{"formula": "Sn4S4TeSe3", "case": "free-standing 2D crystal", "xc": "DFT (LDA)", "remark": "doubtful: it includes the strain energy of another functional's geometry", "energy of mixing from SnSSe and SnSTe as such sheets [meV/atom]": 2.679}
{"formula": "Sn4S4Te3Se", "case": "free-standing 2D crystal", "xc": "DFT-PBEsol", "remark": "doubtful: the cell and its end members may not have kept one structure", "energy of mixing from SnSSe and SnSTe as such sheets [meV/atom]": 5.446}
{"formula": "Sn3S3Te2Se", "case": "free-standing 2D crystal", "xc": "DFT-PBEsol", "remark": "doubtful: it includes the strain energy of another functional's geometry", "energy of mixing from SnSSe and SnSTe as such sheets [meV/atom]": 1.631}